According to ωB97M-V//ωB97X-D3(BJ), gaseous RuEt (name: ethylruthenium) (remark: a species has a lower, rearranged form) has a cation relaxation energy (E$_{rearranged}$ − E$_{neutral}$ geometry) of -0.79 eV. At the HISS level, the point defect Va$_{\mathrm{Hf}}$ in monoclinic hafnium(IV) oxide (P2$_{1}$/c) (net spin 1 μB at charge -1 and 0 μB at charge -2, in a metastable form at charge -1) (remark: one charge is never the lowest (negative U)) shows a generalised configuration coordinate offset ΔQ between the -1 and -2 charge states of 3.55 amu^½ Å and a maximum atomic displacement between charge states -1 and -2 of 0.13 Å. According to r2SCAN-D4//ωB97X-D3(BJ), the gas-phase dissociative electron attachment e⁻ + GeH2(iBu) → GeH2 + iBu⁻ (remark: not checked against measurements) has a thermodynamic threshold energy at 0 K of 2.17 eV. According to LDA on r2SCAN geometries, slip by 1/3[1-100] on (0001) in SiC (P63mc) (6H polytype, in the glide set, with 10×10²⁰ free electrons per cm³) (remark: not checked against measurements) has a γ$_{usf}$ with in-plane atomic positions held fixed and relaxation along the plane normal of 3017 mJ/m² and a GSFE at full slip (normal relaxation only) of -22.2 mJ/m². At the r2SCAN+rVV10 level, a single Mg adatom on Cu(100) (remark: this method missed its lab check on metal adatoms) shows an adsorption energy relative to the free atom (negative = bound) of -2.045 eV. At the r2SCAN on r2SCAN+rVV10 geometries level, the reaction B-O + HF → B-F + H-O of one molecule with one B-O bond in borophosphosilicate glass (Si$_{28}$B$_{6}$P$_{4}$O$_{75}$, B:P:Si = 3:2:14) (at one 1.37 Å bond picked for a low transition state, with the attacked B bonded to 3 O, and the leaving O to 1 B and 1 Si at an angle of 127° to the bond) (remark: not checked against measurements; the glass is a bond-switching model) shows a pre-reactive complex energy relative to the separated reactants (free molecule and empty glass) of -0.33 eV. At the r2SCAN on r2SCAN+rVV10 geometries level, an F atom (bonded to Ti, and to Al of the surface) of intact adsorbed TiF4 on amorphous Al2O3 with 7.2 OH per nm² (coverage 0.90 per nm²) (remark: one small patch, and a learned potential made the glass; the surface is metastable, as it has a lower form; partly dissociated, with a bond stretched by over 18%; a bond of the surface opens) shows a ground-state q$_{Bader}$(F) of -0.81 e, a QTAIM charge of F in the presence of the core hole, including the hole's charge of -0.02 e and a screening electrons gained by the adsorbate with the core hole (Bader count, which overstates charge transfer) of 0.16. According to transition-state theory on HSE06-D3(BJ)//r2SCAN+rVV10, the reaction [C6H5N]H* + MoO2Cl2 → [C6H5N]MoO2Cl* + HCl at a full inhibitor layer of aniline (bound by aniline + OH* → C6H6N* + H2O; 2.3 per nm²), less one molecule per cell, on hydroxylated m-ZrO$_{2}$($\bar{1}$11) slab carrying 4.5 bridging OH per nm² (1.33 nm² cell, gas at 10 Pa) (remark: not checked against measurements; an upper limit; with estimated vibrations) has a log10 of the reactive sticking coefficient at 400 °C of 0.0. According to r2SCAN+rVV10, non-polar orthorhombic (Pbcn) HfO2 with Mn on 3.12% of the cation sites and compensating vacancies on 1.56% of the O sites (stress-free, one quasi-random Hf31MnO63 cell) (remark: not checked against measurements) has a pseudocubic short-axis length of 4.908 Å, a pseudocubic lattice parameter b$_{pc}$, with a$_{pc}$ ≤ b$_{pc}$ ≤ c$_{pc}$ of 5.205 Å and a largest pseudocubic lattice parameter of 5.697 Å. At the rev-vdW-DF2//PBE0-D3(BJ) level, the gas-phase reaction Hf(CH3O)(MeCp)2(CH3) → Hf(MeCp)2(CH3) + CH3O (remark: not checked against measurements) shows a reaction enthalpy Δ$_{r}$H at T = 298 K of 435.0 kJ/mol. According to r2SCAN+rVV10, the reaction Si-O + H2O → Si-OH + H-O of one molecule with one Si-O bond in a-ZrSiO$_{4}$ (at one 1.58 Å bond picked as typical, with the attacked Si bonded to 4 O, and the leaving O to 1 Si and 1 Zr at an angle of 140° to the bond, with the molecule beside it, before it reacts) (remark: a learned potential made the glass; other bonds change too) has a QTAIM charge of the attacked Si center of 3.24 e, a Bader charge q(O) of the leaving atom of -1.46 e, a net atomic charge of the molecule's O from Bader analysis of -1.31 e and a Bader effective charge of the H atom that undergoes transfer of 0.65 e. At the rev-vdW-DF2//r2SCAN+rVV10 level, the etch step (*O)3Si(OH) + HCOOH(g) → (*O)2Si(OCHO)(OH) + *OH (HCOOH breaking the Si-O back bond) on OH-terminated amorphous SiO$_{2}$ (4.1 OH nm⁻²) (at the Si that starts bonded to O at 1.59, O at 1.62, O at 1.64 and O at 1.65 Å, whose 1.62 Å bond breaks, 1.45 nm² cell) (remark: not checked against measurements; one patch of a glass that a learned potential made; one site of one small amorphous model; the surface is metastable, as it has a lower form) shows an adsorption energy ΔE$_{ads}$ of the unreacted species (more negative = more strongly bound) of -0.87 eV, a ΔE$_{rxn}$ from isolated reactants to product of 0.44 eV and a ΔE$_{rxn}$ (separated reactants → product, best site found) of -0.94 eV.